Simulation summary

GaBSb₂ (space group P3m1) was studied in DFT (PBEsol), where its density of states within about 0.2 eV of the Fermi level equals 0.106 states/eV per atom.

Within AM05, zirconium tungsten nitride (ZrWN₂) (space group Imm2) (remark: doubtful) is found to have a density of states within about 0.2 eV of the Fermi level of 0.047 states/eV per atom.

calcium subnitride (space group R3̄m) was studied in DFT (PBE), where its density of states within about 0.2 eV of the Fermi level equals 0.303 states/eV per atom and its mean Fermi velocity equals 4.595 10⁵ m/s.

PbSnCdSe3 (space group I4mm) (at 4 GPa) was studied in DFT (PBE), where its density of states within about 0.2 eV of the Fermi level equals 0.084 states/eV per atom.

Within optB88-vdW, intermetallic Cu₆SnPb (space group Pmm2) is found to have a density of states within about 0.2 eV of the Fermi level of 0.292 states/eV per atom.

Within DFT (PBEsol), Ag2As2S3Te3 (space group Cm) (-0.5% biaxial strain in the (001) plane) is found to have a density of states within about 0.2 eV of the Fermi level of 0.362 states/eV per atom.

intermetallic Ti₂Ta₂Ru₅Ni (space group P4mm) (-1.2% uniaxial strain along [100]) was studied in DFT (PBEsol), where its density of states within about 0.2 eV of the Fermi level equals 0.715 states/eV per atom, its spin polarisation near the Fermi level equals -16.37 %, its largest spin moment on one atom equals 0.343 μB, its energy relative to the unstrained cell equals 1.735 meV/atom and its uniaxial stress, positive in tension equals -3.135 GPa.

AuSn4 (space group Ccce) was studied in DFT (PBE), where its density of states within about 0.2 eV of the Fermi level equals 0.408 states/eV per atom.

Ni4AgCuBi2 (space group Pm) was studied in DFT (PBE), where its density of states within about 0.2 eV of the Fermi level equals 0.878 states/eV per atom.

ordered Mg₀.₅Hg₀.₅S (space group P4/mmm) was studied in DFT (PBEsol), where its density of states within about 0.2 eV of the Fermi level equals 0.221 states/eV per atom, its mean Fermi velocity equals 5.734 10⁵ m/s, its shear modulus (Hill average) equals 31.30 GPa, its Young's modulus (Hill average) equals 83.24 GPa, its elastic constant C11 equals 128.8 GPa and its elastic constant C12 equals 54.10 GPa.

Within DFT (PBE), intermetallic PdSn₄ (space group Ccce) (-0.5% uniaxial strain along [001]) is found to have a density of states within about 0.2 eV of the Fermi level of 0.356 states/eV per atom, an energy relative to the unstrained cell of 0.218 meV/atom and a uniaxial stress, positive in tension of -0.265 GPa.

elemental selenium (space group C2/m) (at 3 GPa) was studied in r2SCAN meta-GGA (remark: doubtful), where its density of states within about 0.2 eV of the Fermi level equals 0.106 states/eV per atom.

Within DFT-LDA, intermetallic RhCo₃ (space group P2₁/m) is found to have a density of states within about 0.2 eV of the Fermi level of 1.332 states/eV per atom, a spin polarisation near the Fermi level of 5.43 % and a largest spin moment on one atom of 1.509 μB.

Within revTPSS, platinum palladium nickel germanide (PtPdNi₂Ge₄) (space group Pm) (+4.5% shear strain between [100] and [010]) is found to have a density of states within about 0.2 eV of the Fermi level of 0.347 states/eV per atom.

Within PBEsol+D3(BJ), intermetallic AuCu₃Sn₄ (space group P3̄m1) (+2.4% shear strain between [11-20] and [1-100]) is found to have a density of states within about 0.2 eV of the Fermi level of 0.355 states/eV per atom.

intermetallic Ba₂InBi (space group Amm2) was studied in revPBE+D3(BJ), where its density of states within about 0.2 eV of the Fermi level equals 0.620 states/eV per atom and its mean Fermi velocity equals 3.130 10⁵ m/s.

Within SCAN, Al₂PBi (space group R3m) (remark: doubtful) is found to have a density of states within about 0.2 eV of the Fermi level of 0.021 states/eV per atom.

Within r2SCAN meta-GGA, titanium platinum selenide (TiPtSe₄) (space group P3̄m1) is found to have a density of states within about 0.2 eV of the Fermi level of 0.218 states/eV per atom.

cobalt platinum palladium silicide (Co₂PtPdSi₂) (space group P4̄m2) (+4.5% uniaxial strain along [001]) was studied in r2SCAN meta-GGA, where its density of states within about 0.2 eV of the Fermi level equals 0.509 states/eV per atom.

Within r2SCAN meta-GGA, intermetallic NiCu₂ (space group I4/mmm) (remark: doubtful) is found to have a density of states within about 0.2 eV of the Fermi level of 0.586 states/eV per atom.

platinum indium phosphide (Pt₅InP) (space group P4/mmm) (+0.75% biaxial strain in the (001) plane) was studied in DFT (PBEsol), where its density of states within about 0.2 eV of the Fermi level equals 0.170 states/eV per atom, its energy relative to the unstrained cell equals 1.924 meV/atom and its mean in-plane stress, positive in tension equals 2.756 GPa.

Within r2SCAN meta-GGA, CoNiPAs (space group Pmm2) (at 8 GPa) is found to have a density of states within about 0.2 eV of the Fermi level of 0.538 states/eV per atom.

barium hafnium rhenium oxide (Ba₂HfReO₆) (space group P4/mmm) was studied in PBE+SOC, where its density of states within about 0.2 eV of the Fermi level equals 0.266 states/eV per atom.

Ta2AsP (space group Imm2) (-3% biaxial strain in the (001) plane) was studied in PBE+SOC, where its density of states within about 0.2 eV of the Fermi level equals 0.117 states/eV per atom.